The neutral point defect Vac_Ni in tetragonal Ni1 Si1 Sr1 (space group P4/nmm) (supercell of 24 atoms) was studied in HSE12s, where its DOS within ~0.4 eV of E_F equals 0.464 states/eV per atom.

Within WC, the point defect W_Ga in tetragonal Ga2 S2 Te1 (space group I41md) (1 out of 16) (remark: doubtful: a missing or small moment may come from starting with too little spin, or none) is found to have a total magnetic moment per cell of 1 μB and a maximum spin magnetic moment on a single atom of 0.593 μB.

The point defect Zn_Cd in triclinic Cd1 Pb2 S6 Sn3 (space group P-1) (1 out of 4) was studied in DFT-PBEsol, where its unit-cell parameter a equals 4.093 Å, its lattice parameter b equals 8.176 Å, its lattice parameter c equals 9.105 Å, its average distance from the dopant site to its 6 nearest neighbors equals 2.676 Å and its ΔV/V (per-atom volumes) equals -0.385 %.

A two-dimensional crystal of trigonal H2 S2 Sr1 (space group P-3m1) (2 monolayers) was studied in r2SCAN+D3(BJ), where its cleavage energy equals 0.26 J/m2.

Te substituting for Sb in In5NAs3Sb (space group R3m) (1 in 4) was studied in PBEsol+D3(BJ) (remark: doubtful: it includes the strain energy of another functional's geometry), where its substitution energy equals -0.40 eV.

Within PET-OMAD-S (machine-learned potential), monoclinic Al2 Ga5 In1 N2 P6 (space group Cm) is found to have an isotropic shear modulus μ (Hill approximation) of 41.64 GPa, a Young's modulus (Voigt–Reuss–Hill average) of 107.9 GPa, a Γ-point frequency of the computational cell's topmost phonon branch of 579.1 1/cm, a mixing enthalpy with respect to R3m Ga3AlNP3 and R3m In3AlNP3 of 22.43 meV per atom, a Poisson's ratio (Voigt–Reuss–Hill average) of 0.296 and a Vickers hardness H_V from an empirical formula of 6.287 GPa.

Within DFT-HSE06, the point defect Pb_Zr in rhombohedral La1 N2 Zr1 (space group R-3m) (1 out of 7) is found to have a DOS within ~0.4 eV of E_F of 0.216 states/eV per atom.

The (100) surface of Ag2Zn2Sn (space group P4/mbm) (11.7 Å film) was studied in vdW-DF3-opt1 (remark: doubtful), where its DOS within ~0.2 eV of E_F equals 0.246 states/eV per atom.

Within DFT-PBEsol, a (10-11)-oriented hexagonal Cr6 Ge6 Y1 surface (space group P6/mmm) (7.7 Å slab) (remark: doubtful) is found to have an E_surf of 1.94 J/m2.

Within DFT-HSE06, Ir substituting for Co in ZrCo4Au (space group F-43m) (1 in 16) is found to have a substitution energy of -0.77 eV.

a (010)-oriented orthorhombic Al2 Fe3 surface (space group Fdd2) (9.2 Å slab) was studied in DFT-PBEsol, where its magnetic moment per atom equals 1.23 μB per atom.

Within DFT-PBEsol, the point defect Mn_V in monoclinic F5 H2 K2 O1 V1 (space group C2/c) (1 out of 4) is found to have a unit-cell parameter a of 9.695 Å, a lattice parameter b of 7.910 Å, a lattice parameter c of 7.825 Å, an average distance from the dopant site to its 6 nearest neighbors of 2.021 Å and a ΔV/V (per-atom volumes) of 0.300 %.

Within DFT-PBEsol, Sb substituting for Cu in 2H-CuAlO2 (space group P63/mmc) (1 in 8) (remark: doubtful: the moment doesn't fit the electron count, so bands are partly filled on this k-mesh) is found to have a total magnetic moment per cell of 0.872 μB and a maximum spin magnetic moment on a single atom of 0.148 μB.

The point defect Zn_Cd (site 2 of 2) in orthorhombic Cd3 Hg2 S4 Se1 (space group F222) (1 out of 9) was studied in DFT-PBEsol, where its theoretical energy gap between occupied and unoccupied states equals 0.111 eV.

Within MS-B86bl, a (110) film of Li2CdSb (about 7 Å thick) is found to have a DOS within ~0.2 eV of E_F of 0.305 states/eV per atom.

Within DD-r2SCANH, tetragonal Cs1 K1 Mg2 Sb2 (space group P4mm) is found to have a theoretical maximum gap around the Fermi energy of 1.974 eV and a theoretical energy gap between occupied and unoccupied states of 1.974 eV.

The point defect B_C in cubic C4 Hg1 N4 Rb2 (space group Fd-3m) (1 out of 16) was studied in DFT-PBEsol, where its theoretical maximum gap around the Fermi energy equals 4.189 eV and its theoretical energy gap between occupied and unoccupied states equals 0.620 eV.

monoclinic Ca2 Ga1 Pt2 Sn3 (space group Cm) was studied in DFT-PBEsol, where its elastic Debye temperature θ_D equals 240.2 K.

orthorhombic Ge1 Si2 Sn1 (space group Pmm2) was studied in DFT-HSE06, where its DOS within ~0.4 eV of E_F equals 0.039 states/eV per atom.

Within DFT-PBEsol, Sn3Ge2 (space group Imma) is found to have a DOS within ~0.4 eV of E_F of 0.143 states/eV per atom, an isotropic shear modulus μ (Hill approximation) of 24.83 GPa, a Young's modulus (Voigt–Reuss–Hill average) of 63.69 GPa, a Γ-point frequency of the computational cell's topmost phonon branch of 227.2 1/cm, a Poisson's ratio (Voigt–Reuss–Hill average) of 0.282 and a Vickers hardness H_V from an empirical formula of 3.749 GPa.

The (100) surface of Cs2NiBr5 (space group I4mm) (18.8 Å film) was studied in DFT-r2SCAN, where its electron affinity (EA) equals 5.75 eV.

cubic Ge1 Mn3 (space group Pm-3n) was studied in TM, where its magnetic moment per atom equals 1.00 μB per atom. Experiment gives Ge1 Mn3 (D0_22, I4/mmm) a saturation moment per atom of 0.23 μB (298 K, composition Mn3.4Ge).

The neutral point defect Vac_Mo (site 3 of 4) in monoclinic Mo5 W11 (space group Pm) (supercell of 32 atoms) was studied in r2SCAN+D3(BJ)-ATM, where its DOS within ~0.4 eV of E_F equals 0.469 states/eV per atom.

a (110)-oriented tetragonal Nb1 Ta8 surface (space group I4/mmm) (13.9 Å slab) was studied in DFT-HSE06, where its workfunction equals 4.92 eV.